Formula, Space group, System, Method, Result
CsInSb4, Pnma, "temperature: 600, bands: hse06, carriers: electrons, doping: 19", strained cells' stresses (r2SCAN+rVV10), longitudinal elastic constant cl (input to AMSET) 43 GPa
PaRuGe, P21/m, -, r2SCAN meta-GGA, bulk modulus 114 GPa